- isolated Be⁰–Sb⁰ atom pair, lowest state identified, spin-unrestricted SCF: scalar-relativistic r2SCAN excess of α over β electrons at an interatomic distance of 1.5 Å 1, excess of α over β electrons at an interatomic distance of 1.6 Å 1, excess of α over β electrons at an interatomic distance of 1.8 Å 1, excess of α over β electrons at an interatomic distance of 2 Å 1, excess of α over β electrons at an interatomic distance of 2.2 Å 3
- the gas-phase dissociative electron attachment e⁻ + Hf(CH2tBu)Cl3 → HfCl3⁻ + CH2tBu: r2SCAN-D4//ωB97X-D3(BJ) (remark: not checked against measurements) thermodynamic energy threshold E_thr at 0 K 1.96 eV
- fluorinated silica glass (SiOF) at 7 at.% F (simulated as Si36F8O68), one HCl molecule: transition-state theory on PBE0-D3(BJ) on r2SCAN+rVV10 geometries (remark: not checked against measurements; the glass is a bond-switching model; uncertain by an order of magnitude or more; a real film may be far more permeable) median log10 gas permeability over 5 cells (mol·m⁻¹·s⁻¹·Pa⁻¹, dilute limit, 200 °C) -22.9, median log10 gas permeability over 5 cells (mol·m⁻¹·s⁻¹·Pa⁻¹, dilute limit, 400 °C) -20.5, median log10 gas permeability over 5 cells (mol·m⁻¹·s⁻¹·Pa⁻¹, dilute limit, 900 °C) -18.0
- Si-Si bond breaking by HF in the presence of H3O⁺ in water for silicon modeled as a Si(SiH3)F2-SiH3 cluster, 3 additional explicit water molecules, 1 M preassociated etchant, associative pathway: ωB97M-V/SMD//B3LYP-D4 (remark: this method missed its lab check) largest free energy barrier at 25 °C measured from the reactants or any preceding minimum 107.1 kJ mol⁻¹, per-bond log10 TST rate (rate in s⁻¹) for 1 M preassociated etchant at T = 25 °C -6.0
- amorphous gallium-zinc oxide (1:2 Ga:Zn), Ga atom (bonded to 4 O; 3.85 Å from the defect) at an O vacancy (charge 0; the missing O was bonded to 1 Ga and 2 Zn; nearest metals Ga at 1.5 Å, Zn at 1.6 Å, Zn at 2.0 Å, Ga at 3.1 Å and Zn at 3.6 Å): DFT (r2SCAN) (remark: not checked against measurements; a learned potential made the glass; with the core hole its sign may differ) initial-state ΔBE(Ga 1s) vs. the Ga mean in the defect-free film -0.01 eV, Ga 1s BE shift (initial state only, same atom, defective minus pristine) 0.07 eV
- the reaction Ni(CO)3* → Ni(CO)2* + CO* on Ni/Si-terminated NiSi(010) (axes b < a < c): harmonic transition-state theory on optB88-vdW//rev-vdW-DF2 (remark: the same calculation in rev-vdW-DF2 missed its lab check on barriers) log10 of the forward rate constant in s⁻¹ at 200 °C 11.9, log10 of the forward rate constant in s⁻¹ at 300 °C 12.1, log10 of the forward rate constant in s⁻¹ at 400 °C 12.3, log10 of the reverse rate constant in s⁻¹ at 300 °C, per site at unit coverages 9.0
- SiO2 (P3121), α-quartz structure, in tension along [2-1-10], other stresses relaxed: HSE06 on r2SCAN geometries (remark: the same calculation in r2SCAN missed its lab check; in r2SCAN an instability sets in before the peak) ideal tensile strength (ITS) estimate at the critical strain from r2SCAN 50.3 GPa
- amorphous MoO3 with 4.1 OH/nm² (model of the native oxide on Mo), reaction O-H* + Hf(NMe2)4 → O-Hf(NMe2)3* + HNMe2 (Hf(NMe2)4 = tetrakis(dimethylamido)hafnium) at a full inhibitor layer of (dimethylamino)trimethylsilane (bound by SiMe3(NMe2) + H* → SiC3H9* + C2H7N; 2.7 per nm²), A = 1.46 nm² per cell: r2SCAN+rVV10 (remark: not checked against measurements; a surface atom is drawn up, over an unknown barrier; from a constrained structure, not a true saddle; may be too low, as electrons probably enter the slab's coarsely sampled conduction band; one patch of a glass that a learned potential made; the top may be a constrained point on the way into the layer) apparent activation energy relative to the separated reactants -0.11 eV
- Hg3Tl intermetallic (Pm-3m), cell and coordinates from the r²SCAN meta-GGA: hybrid DFT (HSE06) v_F (Fermi-surface average) 14.5 ×10⁵ m/s
- H-terminated Si(001)-(2×1) under +1.5% in-plane strain, reaction H* + H* → H2(g) (recombinative desorption; both atoms leave one Si atom) with both atoms from the first of two neighbouring top atoms that aren't dimerised (SiH-H and SiH-H), A = 2.44 nm² per surface cell: RPBE//r2SCAN+rVV10 (remark: r2SCAN+rVV10 missed its lab check on barriers) activation energy barrier (E_a) 1.85 eV, reverse barrier from the adsorbed products 0.07 eV
- Mo (molybdenum) (Im-3m), freestanding 0.73-nm-thick (111)-oriented thin film, 8-atomic-layer film with current flowing along [1-21] at 300 K: PBEsol + non-self-consistent spin-orbit coupling on rescaled r2SCAN geometries (remark: not checked against measurements) ballistic conductance per unit width for a Fermi level shift of -0.2 eV 6.89 G₀/nm, ballistic conductance per unit width for a Fermi level shift of -0.1 eV 7.10 G₀/nm, ballistic conductance per unit width for a Fermi level shift of +0.1 eV 4.49 G₀/nm, ballistic conductance per unit width for a Fermi level shift of +0.2 eV 4.52 G₀/nm
- amorphous In-Zn oxide (In:Zn = 1:2), O atom (bonded to 2 In and 2 Zn at 1.99 to 2.24 Å), defect-free, quenched sample 1: LAK on r2SCAN geometries (remark: such values missed their lab check; a learned potential made the glass) electric quadrupole coupling constant C_Q of the O-17 nucleus -2.76 MHz
- H2* + F* → HF* + H* on the silicon-terminated (112) surface of tetragonal WSi2: rev-vdW-DF2 (remark: not checked against measurements) reaction energy at infinite separation of the adsorbed species 1.00 eV
- ZrPtAl intermetallic (P-62c), cell and coordinates from the r²SCAN meta-GGA: r2SCAN + Boltzmann transport with a constant relaxation time (remark: this method missed its lab check on Hall coefficients for a constant mean free path; so anisotropic that a polycrystal's value can lie far from the mean) weak-field ordinary Hall coefficient at 295 K with the magnetic field along the a axis 0.247 ×10⁻¹⁰ m³/C, 295 K low-field ordinary Hall coefficient (B along c, electrons negative, holes positive) 21.8 ×10⁻¹⁰ m³/C, direction-averaged ordinary low-field Hall coefficient R_H at 295 K (negative for electrons) 7.44 ×10⁻¹⁰ m³/C
- dangling bond on oxygen bridging two hafnium atoms, with hydrogen introduced, near the interface of an amorphous HfO2 film on a single layer of WSe2, 1.2 angstroms inside the HfO2 (amorphous) from interface 2: r2SCAN+rVV10 (remark: one site in one model; shallow levels aren't counted; a lower structure may be missing) equilibrium defect charge for any Fermi-level position within the band gap of monolayer WSe2 0.00 e
- gas-phase reaction Ir(Me-amd)(C2H4)2 → Ir(C2H4)2 + Me-amd, Me-amd: N,N'-dimethylacetamidinato: PBE0-D3(BJ) (remark: not checked against measurements) bond dissociation energy at 298 K (as an enthalpy) 324.6 kJ mol⁻¹, entropy of reaction at 298 K and 1 bar 190 J/(mol K)
- Σ41 (338)[1-10] symmetric tilt grain boundary in bcc W: DFT (r2SCAN) (remark: not checked against measurements) separation energy per unit area with respect to the crystal's relaxed free surfaces 5.41 J m⁻², W_sep (perfect crystal, cleaved on the boundary planes) 7.89 J m⁻²
- near-interface O vacancy in Al2O3/Si(001), 0.2 Å into the amorphous Al2O3 from interface 1, the upper (001) face of Si against Al2O3, total charge 0, reaction: among the atoms of the O vacancy + H2, a step that breaks Si-Si, Al-O, O-Al, O-Al and H-H and forms Si-H, Si-H, Si-H and Al-H: r2SCAN+rVV10 (remark: one path at one site in one model; a more direct path may be much lower; not checked against measurements) forward energy barrier 1.74 eV, reverse activation energy 1.19 eV
- third transition state (TS3) in the mechanism by which HCl breaks the Al–Sb bond of Al(OH)2(H2O)-SbH2 (a cluster representing AlSb) in water, 3 further explicit waters, etchant at 1 mol/L, its parts already together, a path on which the metal first binds the new group; at this point: H transfer: ωB97M-V/SMD//B3LYP-D4 charge of the central Al in Knizia's intrinsic atomic orbital scheme 1.43 e, partial charge on the leaving antimony from intrinsic atomic orbital analysis -0.25 e
- low-density a-InGaZnO4 (ρ = 5.24 g/cm³), Zn atom (neighbours O at 1.87, 1.96 and 2.06 Å; H at 1.65 Å; nearest metal Ga at 2.76 Å; 1.65 Å from the defect) at an O vacancy holding one H (charge +1; as H on metal; the missing O was bonded to 2 In and 2 Zn; nearest metals Zn at 1.7 Å, In at 2.3 Å, Zn at 2.4 Å, In at 2.8 Å and Zn at 4.3 Å): DFT (r2SCAN) (remark: such values missed their lab check; a learned potential made the glass; includes a lasting rearrangement of the glass) ⁶⁷Zn NQCC (C_Q) 18.6 MHz, EFG asymmetry parameter η 0.83
- AlN(0001) with its top Al layer fully capped by NH2 and NH3 in a 3:1 ratio, C atom (in C2H3O2, which has no bond to the surface; bonded to 3 H and C) of reacted acetic acid (split into C2H3O2 (with no bond to the surface) and H (on N)), adsorbed at an areal density of 1.00/nm²: HSE06 ΔSCF on r2SCAN+rVV10 geometries (remark: its lab check passed, but had no case like this; the slab has an unscreened polarization field; the slab's own field lowers the top's lines by roughly 0.55 eV against the substrate's; other products may be lower) C 1s BE (vs. E_vac of the adsorbate-free surface, one-point calibration to experiment) 288.78 eV
- gaseous bis(1-dimethylamino-2-propoxo)nickel (Ni(dmap)2), C atom (bonded to 3 H and N; one of 4 alike), free molecule: HSE06 ΔSCF on r2SCAN+rVV10 geometries (remark: its lab check passed, but lacked some of these elements) C 1s BE (vs. E_vac, one-point calibration to experiment) 291.09 eV, shift in C 1s core ionisation energy relative to carbon attached to 4 H in CH4 gas 0.25 eV
- hydroxylated monoclinic HfO2(-111), with 2.3 terminal OH, 2.3 bridging OH and 2.3 H2O per nm², band of the O-H stretch of OH bonded to Hf (3 modes per cell), 1.3 nm² cell: DFT-PBEsol (remark: not checked against measurements; rough, from few k-points) sum of the two in-plane components of the infrared intensity per cell 28 km/mol
- HfZrO4 (hafnium zirconate) (Pc), Hf-site vacancy, polar o-phase, (001) planes stacked Hf/Zr/Hf/Zr, q = -2: DFT (r2SCAN) (remark: such values missed their lab check, which had only other elements; the frozen core may make Hf's shifts 10 to 20% too large) initial-state E_B(defective) − E_B(pristine) for Hf 4f, averaged over 2 atoms 3.5 Å from the defect center -0.56 eV, initial-state shift in Hf 4f core-electron binding energy (ΔCEBE) from its perfect-crystal value, for a single atom 3.9 Å from the defect center -0.15 eV